DFT results

B2GP-PLYP-D3(BJ)//ωB97X-D3(BJ) predicts that the gas-phase ion-pair formation e⁻ + GeHMe3 → GeHMe2⁺ + CH3⁻ + e⁻ (remark: not checked against measurements) has a thermochemical threshold energy at 0 K of 10.11 eV.
CCSD(T)//ωB97X-D3(BJ) gives the gas-phase dissociative ionization e⁻ + GaMe2(NH3) → GaMe(NH3) + CH3⁺ + 2 e⁻ (remark: not checked against measurements) a thermochemical threshold energy at 0 K of 11.46 eV.
PBE0-D3(BJ)//ωB97X-D3(BJ) gives HCO⁺ formation from gas-phase O2CH (e⁻ + O2CH → HCO⁺ + O + 2e⁻) (parent molecule: the neutral radical of the formato ligand) (remark: not checked against measurements) a thermochemical threshold energy at 0 K of 12.80 eV.
ωB97M-V//ωB97X-D3(BJ) gives the gas-phase dissociative ionization e⁻ + PH(CF3) → PH⁺ + CF3 + 2 e⁻ (remark: not checked against measurements) a thermochemical threshold energy at 0 K of 12.90 eV.
CCSD(T)//ωB97X-D3(BJ) predicts that the polar dissociation of an isolated ZnClI molecule to ZnI⁺ and Cl⁻ by electron impact (remark: not checked against measurements) has a thermochemical threshold energy at 0 K of 9.11 eV.
ωB97M-V//ωB97X-D3(BJ) predicts that the gas-phase dissociative electron attachment e⁻ + Mo(EtCp)H2 → MoH2 + EtCp⁻ (remark: not checked against measurements) has a thermochemical threshold energy at 0 K of 1.83 eV.
B2GP-PLYP-D3(BJ)//ωB97X-D3(BJ) predicts that the As(NH2)⁺ + NH2 + 2e⁻ channel in electron ionization of gas-phase As(NH2)2 (remark: not checked against measurements) has a thermochemical threshold energy at 0 K of 10.24 eV.
ωB97M-V//ωB97X-D3(BJ) predicts that the gas-phase dissociative ionization e⁻ + MoO(NH2) → Mo(NH2)⁺ + O + 2 e⁻ (remark: not checked against measurements) has a thermochemical threshold energy at 0 K of 13.17 eV.